First-principles data

According to DFT-PBEsol, (Al, P) co-doped monoclinic Hf0.5Zr0.5O2 (P21/c) with 6.25% Al and 6.25% P on the cation sites (stress-free, one quasi-random Hf14Zr14Al2P2O64 cell) (remark: not checked against measurements; a more distorted form of the stress-free monoclinic phase is lower) has an energy referenced to the polar Pca21 structure of -61.5 meV per formula unit.

According to HSE06-D3(BJ) on r2SCAN+rVV10 geometries, an antiparallel bilayer of CdI2-type ZnCl2 on PtS2 in AbC CbA stacking (sites lettered from the bottom, anions in capitals, strained to a common lattice) (remark: not checked against measurements; sensitive to the layer spacing, which this method didn't relax) has an energy difference relative to the AbC AcB stacking configuration of 80.58 meV per unit cell.

According to ωB97X-D3(BJ), the post-reaction complex for the gas-phase ligand metathesis ZrF4 + SiH2I2 → ZrF3I + SiH2FI (singlet) has a Zr–F distance (bond broken in the reaction) of 2.41 Å, a Mayer bond order for the zirconium–fluorine bond that undergoes cleavage in the reaction of 0.16, a Si–I distance (bond broken in the reaction) of 3.65 Å, a Mayer bond order for the silicon–iodine bond that undergoes cleavage in the reaction of 0.05, a d(Zr–I) for the bond formed by the reaction of 2.72 Å and a Mayer bond order for the zirconium–iodine bond established in the course of the reaction of 0.97.

According to DD-PBE0 on HSE06 geometries, a complex of a substitutional germanium impurity at the aluminum site and a substitutional lithium impurity at the aluminum site in wurtzite AlN [P63mc] (charge +1, spin 1, about C1 symmetry, nucleus: Al with 4 N at 1.87 to 1.89 Å, 1.89 Å from the atom with the most spin, mean of 2 alike) (remark: the ground state is unsure) has a ²⁷Al C_Q of 4.26 MHz and a Voronoi atomic spin population ρ of -0.001 electrons.

According to r2SCAN+rVV10 on rev-vdW-DF2 geometries, an ordered monolayer of the carboxylic acid C19H38O2 (R-COOH → RCOO* + H*, R = octadecyl, H* on a surface anion) on bare monoclinic ZrO2(001) (remark: this kind of calculation missed its lab check; at one density or more, includes a rearrangement of the surface) has a packing density with the lower energy per molecule (2.48 vs. 3.73) of 2.48 molecules/nm².

At the r2SCAN+rVV10 with HSE06 band edges level, fluorine at an interstitial site in stibnite (Sb2S3) (in the growth that favours it most, with chemical potentials relative to the elements of -3.09 eV for F) (remark: a lower state may be missing; not checked against measurements) shows a formation energy (charge +4, Fermi level at VBM) of -0.77 eV, a formation energy (charge +2, Fermi level at VBM) of 0.02 eV, a formation energy (charge +1, Fermi level at VBM) of 0.31 eV, a formation energy (charge -1, Fermi level at VBM) of 1.34 eV and a ΔH_f (E_F = E_VBM + E_g/2) of 0.43 eV.

According to RPBE on rescaled r2SCAN geometries, one Cl atom captured by the V monovacancy in hexagonal vanadium aluminum carbide (V2AlC) [P63/mmc] (remark: not checked against measurements) has a common logarithm of the vacancy content per matrix atom that puts half of the Cl in Cl–vacancy complexes at 100 °C of -48.4, a common logarithm of the vacancy content per matrix atom that puts half of the Cl in Cl–vacancy complexes at 400 °C of -27.4 and a common logarithm of the vacancy content per matrix atom that puts half of the Cl in Cl–vacancy complexes at 800 °C of -17.7.

At the r2SCAN+rVV10//rev-vdW-DF2 level, the loss of one H atom from adsorbed N2H4 to the Mo(321) surface, leaving NH2NH* and H*, at a CH2CHCH2 precoverage of 2.7 per nm² (1.11 nm² cell) (remark: the same calculation in rev-vdW-DF2 missed its lab check on clean surfaces' barriers; any barrier to entering the layer is left out) shows a transition-state energy referenced to the vapour-phase reactant of -1.00 eV.